First-principles data

Within r²SCAN, trigonal TiHf<sub>3</sub>Mo<sub>2</sub>C<sub>3</sub> [P3m1] is found to have an atomic volume of 14 Å³ per atom.
Within HSE, monoclinic Rb<sub>2</sub>CaThTe<sub>4</sub> [P2/m] is found to have a calculated E<sub>g</sub> of 2.0 eV.
Within r²SCAN, orthorhombic Sc<sub>2</sub>CoNi<sub>5</sub>B<sub>4</sub> [Cmmm] is found to have a crystal density of 6.558 g/cm³, a nearest-neighbor distance averaged over all atoms of 2.178 Å, a unit-cell edge length a of 4.788 Å, a b lattice parameter of 8.357 Å, a c lattice constant of 6.146 Å and a mean bond length at the Co site for 4-fold coordination of 2.051 Å.
Within r²SCAN, InAl2PSb2 [P3m1] is found to have an atomic volume of 28 Å³ per atom.
Within WC, tetragonal KCu<sub>4</sub>S<sub>3</sub> [P4/mmm] is found to have an electronic density of states near the Fermi level (within about 0.2 eV) of 0.462 states/eV per atom.
tetragonal Pd<sub>2</sub>AgSn [P4/mmm] was studied in LDA (remark: doubtful), where its average Fermi velocity equals 6.668 10⁵ m/s.
tetragonal Si<sub>3</sub>Ge<sub>2</sub>Sn [I-4m2] (at 2 GPa) was studied in WC (remark: doubtful: the gap is so narrow that the bands may be crossed or inverted), where its calculated direct band gap equals 0.178 eV.
Within PET-OMat-S (machine-learned potential), hexagonal Ni<sub>4</sub>GaAs<sub>3</sub> [P-6m2] is found to have a lowest zone-centre optic mode frequency (negative when imaginary) of 81.16 cm-1.
Within rVV10, Cu2TiBr6 [R-3] is found to have a Hill shear modulus of 9.00 GPa, a Hill-averaged Young's modulus of 23.75 GPa, a second-order elastic constant C<sub>11</sub> of 45.29 GPa, a second-order elastic constant C<sub>12</sub> of 23.14 GPa and a second-order elastic constant C<sub>13</sub> of 8.48 GPa.
Within r²SCAN, wurtzite GaSb is found to have a lowest zone-centre optic mode frequency (negative when imaginary) of 42.36 cm-1 and a lattice thermal conductivity perpendicular to the c axis at 300 K of 31.26 W/m-K. As measured, GaSb (zincblende, F-43m) has a thermal conductivity of 33 W/(m K) (298 K).
Within r²SCAN, CsCl-type LaIn [Pm-3m] is found to have a unit-cell edge length a of 3.957 Å, a crystal density of 6.800 g/cm³, a nearest-neighbor distance averaged over all atoms of 3.427 Å and a mean bond length at the La site for 8-fold coordination of 3.427 Å. Experiment gives it a = 3.985 Å (CsCl type, 298 K).
CdHg2ZnTe4 [P-4m2] (+2% biaxial strain in the (110) plane, other dimensions held) was studied in GGA-PBEsol (remark: without LO-TO splitting), where its highest-frequency Γ mode without LO–TO splitting equals 164 cm-1.
orthorhombic TaSi<sub>2</sub> [Cmcm] was studied in r²SCAN, where its crystal density equals 8.795 g/cm³, its nearest-neighbor distance averaged over all atoms equals 2.514 Å, its unit-cell edge length a equals 3.536 Å, its b lattice parameter equals 14.24 Å, its c lattice constant equals 3.558 Å and its avg. NN distance at the Ta site (10 neighbors) equals 2.707 Å. In the lab, TaSi2 (hexagonal, P6222) shows a density of 9.14 g/cm³ (theoretical density).
tetragonal ScHfZnIn [P4mm] was studied in rev-vdW-DF2, where its electronic density of states near the Fermi level (within about 0.2 eV) equals 0.752 states/eV per atom and its average Fermi velocity equals 2.439 10⁵ m/s.
rhombohedral Zn<sub>2</sub>InAl<sub>3</sub>O<sub>8</sub> [R-3m] was studied in HSE, where its calculated E<sub>g</sub> equals 4.6 eV.
Within MACE-MPA-0 (machine-learned potential), cubic LiZrRhSn [F-43m] is found to have an atomic volume of 17 Å³ per atom.
Au [Fm-3m] (+1.5% uniaxial strain along [001]) was studied in EAM (force field), where its energy relative to the unstrained structure equals 0.665 meV/atom and its uniaxial stress (+ tensile, − compressive) equals 0.928 GPa.
Zr2TaVN4 [P3m1] was studied in r²SCAN (remark: doubtful: the average over energy may be far from the value at the Fermi level itself, and can even change the other way), where its electronic density of states near the Fermi level (within about 0.2 eV) equals 0.396 states/eV per atom.
Within HSEsol, TiZrSb [I4/mmm] is found to have an electronic density of states near the Fermi level (within about 0.4 eV) of 0.607 states/eV per atom.
GeSi5C2 [Amm2] (at 3 GPa) was studied in GFN1-xTB (tight binding), where its atomic volume equals 16 Å³ per atom.
Within GGA-PBEsol, tetragonal GeSi<sub>5</sub> [I-4m2] (remark: doubtful: two programs disagree under PBEsol) is found to have a lattice contribution to the c-axis thermal conductivity at 300 K of 45.67 W/m-K.
monoclinic Y<sub>5</sub>ScC<sub>4</sub> [C2/m] was studied in r²SCAN, where its calculated E<sub>g</sub> equals 0.0 eV.
orthorhombic TaTiMo<sub>2</sub> [Cmmm] was studied in r²SCAN, where its calculated E<sub>g</sub> equals 0.0 eV.
orthorhombic MoWGe<sub>2</sub>Si<sub>2</sub> [Cmmm] was studied in r²SCAN, where its intrinsic resistivity at 300 K equals 16 μΩ cm.